ordered Al0.25In0.75P0.75Sb0.25 in Pm by DFT-HSE06 => average bond length from In to its 4 closest atoms 2.617 Å, average bond length from Al to its 4 closest atoms 2.474 Å
copper indium iron sulfide Cu3In2FeS6 in C2 by DFT-PBEsol (remark: not the ground state) => average bond length from In to its 4 closest atoms 2.477 Å, average bond length from Fe to its 4 closest atoms 2.252 Å
ordered In0.5Ga0.25Al0.25As in Pm by DFT-HSE06 => average bond length from In to its 4 closest atoms 2.606 Å, average bond length from Ga to its 4 closest atoms 2.508 Å
Ga2AlIn5N8 in P1 by DFT-r2SCAN => average bond length from In to its 4 closest atoms 2.159 Å